Simulation summary

Calculations on BeCl2 (I-43m) with DFT-r2SCAN yield a formation enthalpy of -1.62 eV per atom. In experiments on BeCl2 (phase not stated), the formation enthalpy is -490.4 kJ/mol, or -1.694 eV/atom (298.15 K).

Calculations on monoclinic LiAlSi2N4 (Pc, #7) with DFT-HSE06 yield a formation enthalpy of -1.30 eV per atom.